Simulation summary

* 3R-MoS2 (space group R3m), Br_S, on the 3a site with 3 Mo neighbours at a mean 2.40 Å: DD-RSH-CAM (remark: this method missed its lab check on levels) emission FWHM at room temperature for hole capture in charge state 0 0.20 eV